According to HSE06 hybrid DFT, InAl4AsPSb3 (P1) has a mean atomic volume of 26.9 Å³ per atom.

At the PET-MAD-S 1.6 (machine-learned potential) level, CaCu5As4 (P-3m1) shows a lowest optical phonon frequency at Γ (imaginary shown as negative) of -45.53 cm⁻¹.

According to HSE06 hybrid DFT, trigonal K2PdNiH6 (P-3m1) has a formation enthalpy of -0.25 eV per atom.

According to DFT (PBEsol), Rh5PtNi4 (P3m1) (-1.2% uniaxial strain along [0001]) has a mean atomic volume of 12.6 Å³ per atom.

According to r2SCAN+D3(BJ), C6H4FNO (P21) (remark: doubtful) has a conduction-band effective mass of 2.86 m_e.

According to PBEsol+SOC, GdNiO2 (R-3m) has a magnetic moment of 1.49 μ_B/atom.

At the DFT-LDA level, trigonal GePtS2Te2 (P-3m1) (using the GeSnS2Te2 cell parameters) shows a mean density of states in a window of roughly ±0.2 eV centred on E_F of 0.361 states/eV per atom.

At the vdW-DF2 level, monoclinic Si3CO8 (C2) shows a mean atomic volume of 14.6 Å³ per atom.

According to DFT (PBEsol), tetragonal SrZnO2 (strontium zincate) (P4/mmm) (remark: without LO-TO splitting) has a maximum zone-center phonon frequency (no LO-TO splitting) of 482 cm⁻¹.

At the DFT (PBEsol) level, La2MnIr3P4 (P-4m2) shows a formation enthalpy of -1.05 eV per atom.

According to DFT (PBEsol), trigonal Zr2Re2STe7 (P3m1) has a mean density of states in a window of roughly ±0.4 eV centred on E_F of 0.618 states/eV per atom.

According to DFT (PBEsol), InSe2 (P-3m1) has a mean atomic volume of 23.3 Å³ per atom.

According to DFT (PBEsol), tetragonal TiMnIrNi (P42/mmc) (remark: doubtful: it relaxed to a cell whose proportions differ from the given one's by over 8%) has an elastic modulus C13 of 186.1 GPa, an elastic modulus C33 of 367.4 GPa, an elastic modulus C44 of 141.8 GPa, a maximum local spin moment of 2.373 μ_B, a Voigt-Reuss-Hill Poisson ratio ν_VRH of 0.290 and a longitudinal sound speed in the polycrystalline material of 5.516 km/s.

At the r2SCAN+rVV10 level, triclinic SiGe3N4O2 (P1) (+3% isotropic strain within the (001) plane) shows a hole eff. mass (directional harmonic avg.) of 4.704 m_e.

At the HSE12s level, trigonal CaYLi2Ga2 (P-3m1) shows a computed E_gap of 0.00 eV.

According to PBEsol+U, tetragonal GdCo2Ge2 (I4/mmm) (using the NpCo2Ge2 cell parameters) has a mean density of states in a window of roughly ±0.2 eV centred on E_F of 0.642 states/eV per atom, a spin polarization P close to the Fermi level of 12.41 % and a maximum local spin moment of 7.072 μ_B.